DFT results

formula; space group; system; theory; remark; surface energy γ [J m-2]
YCuBi2; P4/nmm; (100) surface, 4.5 Å film; DFT (r2SCAN); -; 0.53
(100) SrCu₂SiS₄ surface; I4̄2m; 12.3 Å film; DFT (LDA); doubtful: it includes the strain energy of another functional's geometry; 0.71